Simulation summary

We ran transition-state theory on r2SCAN-D4//PBE0-D3(BJ) on the gas-phase reaction SbI3 + HF → SbFI2 + HI (remark: not checked against measurements; the barrier from the reactants' complex may be much higher) and found that its log10 of the pseudo-first-order rate coefficient (s⁻¹) at 200 °C under 100 Pa of the co-reactant is -2.3, its log10 of the pseudo-first-order rate coefficient (s⁻¹) at 300 °C under 100 Pa of the co-reactant is -1.3 and its log10 of the pseudo-first-order rate coefficient (s⁻¹) at 400 °C under 100 Pa of the co-reactant is -0.6.
When the gas-phase reaction WBr4 + H2 → WHBr3 + HBr is calculated with transition-state theory on CCSD(T)//ωB97M-V (remark: not checked against measurements; oxidative addition wasn't searched), the log10 of the pseudo-first-order rate coefficient (s⁻¹) at 200 °C under 100 Pa of the co-reactant is -8.2, the log10 of the pseudo-first-order rate coefficient (s⁻¹) at 300 °C under 100 Pa of the co-reactant is -5.9 and the log10 of the pseudo-first-order rate coefficient (s⁻¹) at 400 °C under 100 Pa of the co-reactant is -4.2.
We ran transition-state theory on ωB97M-V//PBE0-D3(BJ) on the gas-phase reaction ZrCp2Cl2 + HF → ZrCpFCl2 + CpH (remark: not checked against measurements; the barrier from the reactants' complex may be much higher) and found that its log10 of the pseudo-first-order rate coefficient (s⁻¹) at 200 °C under 100 Pa of the co-reactant is -7.6, its log10 of the pseudo-first-order rate coefficient (s⁻¹) at 300 °C under 100 Pa of the co-reactant is -5.9 and its log10 of the pseudo-first-order rate coefficient (s⁻¹) at 400 °C under 100 Pa of the co-reactant is -4.6.
When the gas-phase reaction Ta(NEtMe)5 + NH3 → Ta(NH2)(NEtMe)4 + HNEtMe is calculated with transition-state theory on PBE0-D3(BJ) (remark: not checked against measurements; the barrier from the reactants' complex may be much higher), the log10 of the pseudo-first-order rate coefficient (s⁻¹) at 200 °C under 100 Pa of the co-reactant is -1.2, the log10 of the pseudo-first-order rate coefficient (s⁻¹) at 300 °C under 100 Pa of the co-reactant is -0.7 and the log10 of the pseudo-first-order rate coefficient (s⁻¹) at 400 °C under 100 Pa of the co-reactant is -0.3.
When the gas-phase reaction V(OiPr)4 + H2O → V(OH)(OiPr)3 + iPrOH is calculated with transition-state theory on r2SCAN-D4//PBE0-D3(BJ) (remark: not checked against measurements; the saddle lies below the separated products; the barrier from the reactants' complex may be much higher), the log10 of the pseudo-first-order rate coefficient (s⁻¹) at 200 °C under 100 Pa of the co-reactant is 0.8, the log10 of the pseudo-first-order rate coefficient (s⁻¹) at 300 °C under 100 Pa of the co-reactant is 1.0 and the log10 of the pseudo-first-order rate coefficient (s⁻¹) at 400 °C under 100 Pa of the co-reactant is 1.2.
When the gas-phase reaction Hf(OiPr)4 + H2S → Hf(OiPr)3(SH) + iPrOH is calculated with transition-state theory on ωB97M(2)//PBE0-D3(BJ) (remark: not checked against measurements; the saddle lies below the separated products; the barrier from the reactants' complex may be much higher), the log10 of the pseudo-first-order rate coefficient (s⁻¹) at 200 °C under 100 Pa of the co-reactant is -0.3, the log10 of the pseudo-first-order rate coefficient (s⁻¹) at 300 °C under 100 Pa of the co-reactant is -0.1 and the log10 of the pseudo-first-order rate coefficient (s⁻¹) at 400 °C under 100 Pa of the co-reactant is 0.1.
We ran transition-state theory on ωB97M(2)//PBE0-D3(BJ) on the gas-phase reaction MoO2Cl2 + HF → MoO2FCl + HCl (remark: not checked against measurements; the barrier from the reactants' complex may be much higher) and found that its log10 of the pseudo-first-order rate coefficient (s⁻¹) at 200 °C under 100 Pa of the co-reactant is -1.9, its log10 of the pseudo-first-order rate coefficient (s⁻¹) at 300 °C under 100 Pa of the co-reactant is -1.1 and its log10 of the pseudo-first-order rate coefficient (s⁻¹) at 400 °C under 100 Pa of the co-reactant is -0.5.
When the gas-phase reaction Ru(EtCp)Me(CO)2 + SiH4 → Ru(EtCp)H(CO)2 + SiH3Me is calculated with transition-state theory on r2SCAN-D4//PBE0-D3(BJ) (remark: not checked against measurements; oxidative addition wasn't searched), the log10 of the pseudo-first-order rate coefficient (s⁻¹) at 200 °C under 100 Pa of the co-reactant is -19.4, the log10 of the pseudo-first-order rate coefficient (s⁻¹) at 300 °C under 100 Pa of the co-reactant is -15.6 and the log10 of the pseudo-first-order rate coefficient (s⁻¹) at 400 °C under 100 Pa of the co-reactant is -12.9.
When the gas-phase reaction VOCl3 + HF → VOFCl2 + HCl is calculated with transition-state theory on ωB97M(2)//PBE0-D3(BJ) (remark: not checked against measurements; the barrier from the reactants' complex may be much higher), the log10 of the pseudo-first-order rate coefficient (s⁻¹) at 200 °C under 100 Pa of the co-reactant is -2.2, the log10 of the pseudo-first-order rate coefficient (s⁻¹) at 300 °C under 100 Pa of the co-reactant is -1.2 and the log10 of the pseudo-first-order rate coefficient (s⁻¹) at 400 °C under 100 Pa of the co-reactant is -0.6.
When the gas-phase reaction B(OMe)3 + H2S → B(OMe)2(SH) + MeOH is calculated with transition-state theory on CCSD(T)//PBE0-D3(BJ) (remark: not checked against measurements; the barrier from the reactants' complex may be much higher), the log10 of the pseudo-first-order rate coefficient (s⁻¹) at 200 °C under 100 Pa of the co-reactant is -11.3, the log10 of the pseudo-first-order rate coefficient (s⁻¹) at 300 °C under 100 Pa of the co-reactant is -8.8 and the log10 of the pseudo-first-order rate coefficient (s⁻¹) at 400 °C under 100 Pa of the co-reactant is -7.1.
We ran transition-state theory on CCSD(T)//PBE0-D3(BJ) on the gas-phase reaction Zn(iPr)2 + H2O → Zn(iPr)(OH) + C3H8 (remark: not checked against measurements; the barrier from the reactants' complex may be much higher) and found that its log10 of the pseudo-first-order rate coefficient (s⁻¹) at 200 °C under 100 Pa of the co-reactant is -6.0, its log10 of the pseudo-first-order rate coefficient (s⁻¹) at 300 °C under 100 Pa of the co-reactant is -4.5 and its log10 of the pseudo-first-order rate coefficient (s⁻¹) at 400 °C under 100 Pa of the co-reactant is -3.5.
When the gas-phase reaction Pt(MeCp)Me3 + NH3 → PtMe3(NH2) + MeCpH is calculated with transition-state theory on ωB97M-V//PBE0-D3(BJ) (remark: not checked against measurements; the saddle lies below the separated products; the barrier from the reactants' complex may be much higher), the log10 of the pseudo-first-order rate coefficient (s⁻¹) at 200 °C under 100 Pa of the co-reactant is -12.1, the log10 of the pseudo-first-order rate coefficient (s⁻¹) at 300 °C under 100 Pa of the co-reactant is -9.6 and the log10 of the pseudo-first-order rate coefficient (s⁻¹) at 400 °C under 100 Pa of the co-reactant is -7.9.
When the gas-phase reaction NbH5 + NH3 → NbH4(NH2) + H2 is calculated with transition-state theory on ωB97M(2)//ωB97M-V (remark: not checked against measurements; the reactants first form a complex; the barrier from the reactants' complex may be much higher; at the collision or kT/h limit), the log10 of the pseudo-first-order rate coefficient (s⁻¹) at 200 °C under 100 Pa of the co-reactant is 7.0 and the log10 of the pseudo-first-order rate coefficient (s⁻¹) at 300 °C under 100 Pa of the co-reactant is 7.0.
When the gas-phase reaction LaCp3 + HF → LaCp2F + CpH is calculated with transition-state theory on CCSD(T)//PBE0-D3(BJ) (remark: not checked against measurements; the saddle lies below the separated products; the reactants first form a complex; the barrier from the reactants' complex may be much higher), the log10 of the pseudo-first-order rate coefficient (s⁻¹) at 200 °C under 100 Pa of the co-reactant is 4.2, the log10 of the pseudo-first-order rate coefficient (s⁻¹) at 300 °C under 100 Pa of the co-reactant is 4.1 and the log10 of the pseudo-first-order rate coefficient (s⁻¹) at 400 °C under 100 Pa of the co-reactant is 4.0.
We ran transition-state theory on r2SCAN-D4//PBE0-D3(BJ) on the gas-phase reaction AsI3 + H2O → AsI2(OH) + HI (remark: not checked against measurements; the barrier from the reactants' complex may be much higher) and found that its log10 of the pseudo-first-order rate coefficient (s⁻¹) at 200 °C under 100 Pa of the co-reactant is -3.9, its log10 of the pseudo-first-order rate coefficient (s⁻¹) at 300 °C under 100 Pa of the co-reactant is -2.7 and its log10 of the pseudo-first-order rate coefficient (s⁻¹) at 400 °C under 100 Pa of the co-reactant is -1.8.
We ran transition-state theory on ωB97M-V//PBE0-D3(BJ) on the gas-phase reaction ReF6 + NH3 → ReF5(NH2) + HF (remark: not checked against measurements; spin-orbit coupling is treated only roughly; the barrier from the reactants' complex may be much higher) and found that its log10 of the pseudo-first-order rate coefficient (s⁻¹) at 200 °C under 100 Pa of the co-reactant is -5.1, its log10 of the pseudo-first-order rate coefficient (s⁻¹) at 300 °C under 100 Pa of the co-reactant is -3.8 and its log10 of the pseudo-first-order rate coefficient (s⁻¹) at 400 °C under 100 Pa of the co-reactant is -2.9.